compound, symmetry, case, method, remark, energy of substitution [eV]
Mg₂Sc₆C, No. 225, "B substituting for C (BC), 1/4 substitution", DFT (PBEsol), -, 1.12
Ge3Si, P3m1, "B substituting for Si (site 1 of 4), 1 in 12", DFT (PBEsol), -, 0.96
Hf₈C₄N₃, No. 12, "Nb substituting for Hf (NbHf) (next to 4 C and 1 N), 1/16 substitution", BEEF-vdW, doubtful: it includes the strain energy of another functional's geometry, 0.67
stannite-type Cu₂HgSnTe₄, -, "W substituting for Sn (WSn), 1/4 substitution", BLYP, doubtful: it includes the strain energy of another functional's geometry, 2.23